Simulation summary

[ωB97M-V//ωB97X-D3(BJ)] gas-phase ion-pair formation e⁻ + CuCl(py) → CuCl⁻ + pyridine⁺ + e⁻, py: pyridine (remark: not checked against measurements): reaction threshold energy from thermochemistry at 0 K = 9.69 eV
[B2GP-PLYP-D3(BJ)//ωB97X-D3(BJ)] gas-phase dissociative ionization e⁻ + AuMe(C2H4) → AuMe + C2H4⁺ + 2 e⁻ (remark: not checked against measurements): reaction threshold energy from thermochemistry at 0 K = 11.50 eV
[r2SCAN-D4//ωB97X-D3(BJ)] the gas-phase dissociative ionization e⁻ + CuClBr → CuBr + Cl⁺ + 2 e⁻ (remark: not checked against measurements; the double hybrid and the other functionals disagree): reaction threshold energy from thermochemistry at 0 K = 16.25 eV
[CCSD(T)//ωB97X-D3(BJ)] gas-phase dissociative ionization e⁻ + YMe3 → YMe2⁺ + CH3 + 2 e⁻ (remark: not checked against measurements): reaction threshold energy from thermochemistry at 0 K = 8.60 eV
[B2GP-PLYP-D3(BJ)//ωB97X-D3(BJ)] gas-phase dissociative ionization e⁻ + iPrCp → C5H4⁺ (SMILES [C]1C=CC=C1) + iPr + 2 e⁻, parent molecule: isopropylcyclopentadienyl radical (remark: not checked against measurements): reaction threshold energy from thermochemistry at 0 K = 12.73 eV
[r2SCAN-D4//ωB97X-D3(BJ)] ionizing collision of an electron with a free WO2F molecule producing WO2 + F⁺ + 2e (remark: not checked against measurements): reaction threshold energy from thermochemistry at 0 K = 23.89 eV
[r2SCAN-D4//ωB97X-D3(BJ)] electron-induced heterolytic cleavage of gas-phase SI into the S cation and the I anion (remark: not checked against measurements): reaction threshold energy from thermochemistry at 0 K = 9.74 eV
[PBE0-D3(BJ)//ωB97X-D3(BJ)] gas-phase ion-pair formation e⁻ + HfCl2(NEt2) → HfCl(NEt2)⁺ (rearranged) + Cl⁻ + e⁻ (remark: not checked against measurements): reaction threshold energy from thermochemistry at 0 K = 7.70 eV